hydroxylated anatase TiO2(001), with 4.7 terminal OH per nm², Ti atom (in C6H16N2Ti; bonded to 2 N, and to 2 O of the surface) of the adsorbed product of the step O-H* + O-Ti(NEtMe)3* → (O)2Ti(NEtMe)2* + HNEtMe (earlier: Ti(NEtMe)4 binds at O-H and loses NEtMe as HNEtMe), coverage 0.78 per nm² / PBEsol ΔSCF on r2SCAN+rVV10 geometries (remark: its lab check passed, but had no case like this; the real surface's full reconstruction is left out; the product may have lower forms; less sure for a transition metal in a compound) / Ti 2p3/2 core-level shift with respect to the substrate line -1.52 eV